Compound  System  Functional  Remark  Core-level Al 2p3/2 binding-energy shift (relative to the substrate's own line) [eV]
amorphous Al2O3 with 7.2 OH per nm²  surface Al atom (bonded to 5 O, and to O of the adsorbate; 2.0 Å below the adsorbate-free surface's top heavy atom) beside intact adsorbed SiMe3(OH), coverage 0.90 per nm²  HSE06 ΔSCF on r2SCAN+rVV10 geometries  its lab check passed, but had no case like this; one small patch, and a learned potential made the glass; the surface is metastable, as it has a lower form  0.80